When the reaction CHO2* + H* → H2 + CO2* at a full inhibitor layer of HCOOH (bound by HCOOH + OH* → CHO2* + H2O; 4.5 per nm²) on OH-terminated amorphous Al2O3 (7.2 OH nm⁻²) (simulation cell cross-section 1.11 nm²) is calculated with ωB97M-V//r2SCAN+rVV10 (remark: r2SCAN+rVV10 missed its lab check on layers' densities and losses; one patch of a glass that a learned potential made; the slab has a lower form), the largest barrier from a minimum on the path itself is 2.39 eV.